Within HISS, antisite As on the Ga sublattice (AsGa) in gallium monoarsenide (total magnetization (μB): 1 for q = +1, 0 for q = 0) (remark: this level is far from its measurements; this method missed its lab check) is found to have a (+/0) CTL above the VBM of 1.05 eV and a (+/0) CTL below the CBM of 0.66 eV.
Within rev-vdW-DF2, S substituting for Sc at the coincidence interface of Al3Sc(111) with two sheets of graphene (0.87 nm² per solute atom, 3:16 coincidence of surface unit cells, 30° in-plane rotation, strain in graphene of 1.8% and 1.8%) (remark: not checked against measurements; an idealized interface, with no sites tried inside the graphene; the solute relaxes over 1 Å off that site) is found to have a segregation energy at the most stable site, relative to a substitutional site in bulk Al3Sc (negative = favorable segregation) of -1.65 eV.